Computed values

Calculations on the removal of one surface atom as SiHBr2(g) on initially adsorbate-free Si(111)-(2×2) with adatoms and rest atoms, bearing 5.9 adsorbed HBr per nm² (simulation cell with a 1.53 nm² cross-section parallel to the surface) with HSE06//r2SCAN+rVV10 (remark: not checked against measurements; a rebuilt layer, which a real surface needn't reach; an upper bound) yield an E_removal (easiest site found, any ligands from the surface) of 2.53 eV.

Calculations on the aqueous cleavage of the Ge-Si bond of GeH(OH)2-SiH3 (a cluster model of SiGe) by HF2⁻ with NH4⁺ (3 further explicit waters, etchant at 1 mol/L, its parts already together, associative path) with ωB97M-V/SMD//B3LYP-D4 (remark: this method missed its lab check; ωB97M-V's barriers for Ge and SiGe are far above those from measured etch rates) yield an activation free energy at 25 °C (largest rise from the reactants or any earlier minimum) of 150.6 kJ/mol and a common logarithm of the transition-state theory (TST) rate per bond per second with 1 molar pre-associated etchant at 25 °C of -13.6.

Calculations on the band of the up-and-down vibration of H bonded to three Rh (one mode per cell) at the reacting site before the step F* + H* → HF (earlier: HF dissociates at a bond to H) on clean Rh(111) (cell covering 1.0 square nanometres) with DFT (PBEsol) (remark: not checked against measurements) yield a surface-normal component of the infrared intensity per cell of 0.1 km/mol.

Calculations on MoF6* → MoF5* + F* on I-precovered, Si-terminated Mo3Si(110) (5.2 I/nm²) (1.35 nm² of surface per periodic cell) with optB88-vdW//rev-vdW-DF2 (remark: the same calculation in rev-vdW-DF2 missed its lab check on clean surfaces' barriers) yield a barrier height from the adsorbed reactant to the transition state of 0.42 eV.

Calculations on a C atom (bonded to 2 H, O and C) of intact adsorbed EtOH on clean Pt(111) (θ = 0.94 nm⁻²) with r2SCAN ΔSCF on r2SCAN+rVV10 geometries yield an EB(C 1s) (EF = 0, calibrated to one experimental line) of 285.73 eV.

Calculations on a C atom (bonded to H and 2 C, and to N of the surface) of intact adsorbed Ru(EtCp)2 on clean AlN(10-10) (θ = 0.59 nm⁻²) with r2SCAN+rVV10 (remark: partly dissociated, with a bond stretched by over 18%) yield a carbon–hydrogen bond length of 1.20 Å, a C–C bond length of 1.51 Å, a d(C–N_surf) of 1.47 Å and a vertical distance above the highest heavy atom of the adsorbate-free surface of 1.4 Å.

Calculations on an O atom (neighbours Zn at 1.95 Å (which has 4 O), Zn at 1.96 Å (5 O), In at 2.21 Å (6 O), In at 2.28 Å (6 O)) in amorphous InGaZnO4 with a low mass density of 5.53 g cm⁻³ (defect-free, melt-quenched sample 8, broadened by 1 eV, energy scale aligned to the experimental peak of ZnO) with r2SCAN with half a core hole (remark: such values missed their lab check; a learned potential made the glass) yield an O K-edge XANES onset energy at σ = 0.25 Mb of 531.84 eV, an E_centroid (O K-edge XAS, 528–548 eV) of 538.76 eV, an O K-edge XANES peak energy (peak 1 of 2) of 534.4 eV and an O K-edge absorption peak energy (2nd of 2 peaks) of 538.8 eV.

Calculations on a Zn atom (bonded to 5 O and 1 H; to 5 O without the defect; 2.25 Å from the defect) at interstitial H (charge -1; as H on metal; nearest metals Zn at 1.6 Å, Zn at 2.2 Å, Zn at 2.7 Å, In at 2.8 Å and Zn at 3.0 Å) in amorphous InZnO_x (In/Zn = 2/1) with HSE06 on r2SCAN geometries (remark: such values missed their lab check; a learned potential made the glass; usually not the lowest form at this charge; includes a lasting rearrangement of the glass; the sign means little, as η is near 1) yield a ⁶⁷Zn C_Q of -14.5 MHz.

Calculations on the aluminum–yttrium complex (Al_Zr–Y_Zr) in ZrHfO4 (Pc) (polar orthorhombic phase, Hf and Zr in alternate (001) planes, charge -1, spin 1/2, about C1 symmetry, nucleus: O with 1 Al at 2.00 Å, 1 Zr at 2.06 Å and 1 Hf at 2.17 Å, 2.3 Å from the atom with the most spin) with DD-PBE0 on HSE06 geometries (remark: this charge is never the stable one) yield a ¹⁷O hyperfine coupling (Axx + Ayy + Azz)/3 of -45.7 MHz, a ¹⁷O anisotropic hfi parameter (A∥ − a)/2 of -39.6 MHz, a nuclear quadrupole coupling constant of ¹⁷O of -3.04 MHz and a Voronoi atomic spin population ρ of 0.240 electrons.

Calculations on the reaction CHCHCCHCCH* → CHCCHCCH* + CH* on Ir(100) with r2SCAN+rVV10//rev-vdW-DF2 (remark: the same calculation in rev-vdW-DF2 missed its lab check) yield a barrier height from the adsorbed reactant to the transition state of 1.04 eV.

With rev-vdW-DF2, we obtain for Al(CH3)I on the Al/Cu-terminated (101) facet of the θ phase of CuAl2 a minimum adsorbate–surface Al–Cu distance of 2.36 Å, a shortest Al(adsorbate)–Al(surface) bond length of 2.79 Å, a minimum adsorbate–surface I–Al distance of 2.96 Å, an Al-C bond length of the adsorbed species of 1.96 Å, a C-H bond length of the adsorbed species of 1.10 Å and an Al-I bond length of the adsorbed species of 2.67 Å.

Calculations on sodium diffusing by the vacancy mechanism in orthorhombic ZrSi2 (Cmcm) (Si-site substitution with a V_Si partner, c < a < b setting) with RPBE on r2SCAN geometries (remark: not checked against measurements) yield a binding energy of the solute–vacancy pair (positive values mean binding) of -0.06 eV.